Computed values

crystal  case  theory  remark  activation barrier relative to the adsorbed reactant [eV]
reaction Ru(Me-amd)2(CO)2* → Ru(Me-amd)2(CO)* + CO* on Ru(0001) precovered with 4.4 C2H5 per nm²  1.59 nm² cell, Me-amd: N,N'-dimethylacetamidinate  rev-vdW-DF2  this method missed its lab check on clean surfaces' barriers; the layer rearranges into a higher form than its reference, and a lower one may exist; the barrier may be too high, as the path starts above the reactants' lowest state; the search may have missed a lower arrangement of the layer  0.63
CH$_{3}$CH(ads) → CH$_{3}$(ads) + CH(ads) on Al/Cu-terminated θ CuAl$_{2}$(101)  -  r2SCAN+rVV10//rev-vdW-DF2  the same calculation in rev-vdW-DF2 missed its lab check; the surface itself rearranges  1.74